{"formula": "Sn(BF4)2", "sg": "C2/m, #12", "xc": "r2SCAN+rVV10", "heat of formation [eV/atom]": -2.91}
{"formula": "Hf8Si8PS7", "sg": "P4mm", "xc": "r²SCAN", "net spin moment [Bohr magnetons per atom]": 0.00}
{"formula": "ScZr3N4", "sg": "Pm-3m, #221", "case": "face: (3 1 1)", "xc": "r²SCAN", "contribution of {311} to the surface area of the equilibrium crystal shape (ECS) [%]": 0.0}
{"formula": "Mg3Al2O3N2", "sg": "R3m, #160", "xc": "HSE06+D3", "calculated E_gap [eV]": 5.64}
{"formula": "Na4LiCu5O6F2", "sg": "P21/m, #11", "xc": "r²SCAN", "density ρ [g cm⁻³]": 4.50, "energy above the convex hull of competing phases [meV/atom]": 36, "E_coh per atom [eV/atom]": 3.92, "density of states at the Fermi level [per eV per atom]": 0.13}
{"formula": "Na4Li3Ba8AgTe8F8", "sg": "P-42m", "xc": "r2SCAN+rVV10", "density ρ [g cm⁻³]": 5.03, "energy above the convex hull of competing phases [meV/atom]": 35, "E_coh per atom [eV/atom]": 4.31}
{"formula": "Co3Ni", "sg": "Pmma, #51", "xc": "r²SCAN", "net spin moment [Bohr magnetons per atom]": 1.52}
{"formula": "LiGdSiO4", "sg": "P4122, #91", "xc": "r²SCAN", "density ρ [g cm⁻³]": 5.35, "energy above the convex hull of competing phases [meV/atom]": 181, "E_coh per atom [eV/atom]": 6.13}
{"formula": "SrY2Se4", "sg": "Pnma", "xc": "derived from HSE06, and from the study of doping limits (r2SCAN+rVV10, against HSE06's band edges)", "energy difference between the n-type and p-type doping limits [eV]": 2.83}
{"formula": "Si7N8", "sg": "Imm2, #44", "xc": "r²SCAN", "density ρ [g cm⁻³]": 2.91, "energy above the convex hull of competing phases [meV/atom]": 208, "E_coh per atom [eV/atom]": 5.72}
{"formula": "ScVGe", "sg": "P4/nmm, #129", "xc": "r²SCAN", "remark": "the magnetic order is undecided", "largest atom-resolved magnetic moment [μ_B]": 0.24, "saturation magnetization [T]": 0.14, "magnitude of the spin polarisation P at the Fermi energy [%]": 36, "E(lowest non-FM order) − E(FM) [meV per magnetic atom]": 2}
{"formula": "VFe3B4", "sg": "P21/m, #11", "case": "isolated Cu impurity", "xc": "r²SCAN", "enthalpy of solution of Cu [eV]": 0.99, "enthalpy of solution of Cu at saturation [eV]": 0.99, "relaxation volume of the Cu solute [Å³]": -1.1, "ΔH_sol(saturation) − ΔH_sol(elemental reference) [eV]": 0.00}
{"formula": "Cs2NaGdHF5", "sg": "P3m1", "xc": "r²SCAN", "remark": "the magnetic order is undecided", "net spin moment [Bohr magnetons per atom]": 0.70}
{"formula": "PdAlTe2", "sg": "P2/m, #10", "xc": "r2SCAN+rVV10", "net spin moment [Bohr magnetons per atom]": 0.00}
{"formula": "infinite-layer BaCuO2", "xc": "r2SCAN+U", "volume per atom [Å³/atom]": 15.1}
{"formula": "BeCN2", "sg": "I-4m2", "xc": "r²SCAN", "heat of formation [eV/atom]": -0.54}